Ru (P63/mmc), tensile loading in the [10-10] direction, uniaxial stress state by DFT-r2SCAN -> length of the most stretched Ru–Ru bond at 12.5% tensile strain 2.949 Å, length of the most stretched Ru–Ru bond at 15% tensile strain 3.001 Å, length of the most stretched Ru–Ru bond at 17.5% tensile strain 3.053 Å, length of the most stretched Ru–Ru bond at 20% tensile strain 3.106 Å